Simulation summary

At the r2SCAN level, NaCu6As3 [Cm, #8] shows a heat of formation of -0.11 eV atom⁻¹.

At the r2SCAN+U level, Al3MoO6 [R32, #155] shows a D_calc of 4.89 g cm⁻³ and a formation energy with respect to competing phases of 24 meV/atom.

At the PBEsol, harmonic level, Pb2ZrSnO6 [R3m, #160] shows a lowest Γ-point optical phonon frequency (PBEsol, negative if imaginary) of -93 cm⁻¹, a highest zone-centre vibrational frequency in PBEsol neglecting LO–TO splitting of 774 cm⁻¹, a PBEsol frequency of the softest cell-doubling mode (negative values denote imaginary modes) of -45 cm⁻¹, a PBEsol minimum phonon frequency ω_min (negative if imaginary, otherwise set to 0) of -93 cm⁻¹ and a maximum phonon frequency (PBEsol) of 774 cm⁻¹.

According to HSE06, Cs2BiSbSe4 [P2_1, #4] has a calculated Eg of 1.77 eV.

According to r2SCAN, Cs2TlAsBr6 [Fm-3m, #225] has a heat of formation of -1.24 eV atom⁻¹.

At the r2SCAN+U level, VBr2 [P312, #149] shows a V/N of 25.8 Å3/atom.

At the r2SCAN+rVV10 level, Cs2CrI4 [P-1, #2] shows a D_calc of 4.65 g cm⁻³ and an atomization energy per atom of 2.84 eV atom⁻¹.

At the HSE06 level, Tl2SrTa2O7 [C2/m, #12] shows a calculated smallest direct gap of 3.66 eV.

At the r2SCAN level, Y3NiZn3Si2 [P-62m, #189] shows a D_calc of 5.76 g cm⁻³, a formation energy with respect to competing phases of 28 meV/atom, an atomization energy per atom of 4.06 eV atom⁻¹ and a total DOS at the Fermi energy of 0.39 per eV per atom.

According to r2SCAN, LiIr [P-6m2, #187] has a bulk modulus B of 157 GPa.

At the DD-r2SCANH with spin-orbit coupling level, spinel Y2MgSe4 shows a calculated Eg of 2.64 eV.

At the vdW-DF3-opt2 level, LuIrS [F-43m, #216] shows a D_calc of 11.41 g cm⁻³, a formation energy with respect to competing phases of 808 meV/atom and a total DOS at the Fermi energy of 0.12 per eV per atom.

At the r2SCAN level, Cs2TlSbI6 [C2/m] shows a heat of formation of -1.04 eV atom⁻¹.

At the r2SCAN level, Gd4Ag15In5 [Cm] (remark: the magnetic order is undecided) shows a magnetic moment of 1.22 Bohr magnetons per atom.

According to r2SCAN, ZrPd4Cd3 [Im-3m, #229] has a rigidity modulus of 27 GPa and a Young's modulus E of 77 GPa.

According to r2SCAN, CaCdSn [P-62m, #189] has a V/N of 26.5 Å3/atom.